Simulation summary

According to PBEsol, La3Ga2Al2Cl (Cm) has a shortest center-to-vertex distance in the Cl coordination polyhedron of 2.827 Å and a longest Cl bond length in the first coordination shell of 3.077 Å.
At the r2SCAN level, Co5F12Hg (Cmmm, No. 65) shows a magnetic moment per atom of 0.83 μB/atom.
According to PBEsol, delta-TiH2 (Fm-3m) (+2.4% uniaxial strain along [111]) has a density of states within about 0.2 eV of the Fermi energy of 0.498 states/eV per atom, a mean Fermi speed of 1.949 10⁵ m/s, an E_strain of -0.690 meV/atom and a longitudinal stress in uniaxial tension (+) or compression (−) of 0.046 GPa.
According to PBEsol, MgSSeZn (P3m1, No. 156) (+0.8% uniaxial strain along [0001]) has a unit cell dimension a of 3.973 Å, a cell parameter along the c axis of 13.21 Å, a density of 3.692 g/cm³, a mean nearest-neighbour (NN) spacing of 2.402 Å, a shortest center-to-vertex distance in the Se coordination polyhedron of 2.448 Å and a longest Se bond length in the first coordination shell of 2.587 Å.